Calculated properties

HSE06 run on Tl2OsCOBr2F3 in P21/c finished: calculated E_gap = 2.27 eV
r²SCAN+rVV10 run on GeS2 in P42/nmc, no spin finished: calculated E_gap = 1.51 eV [experimental value: GeS2 (phase not stated): band gap 3.4 eV]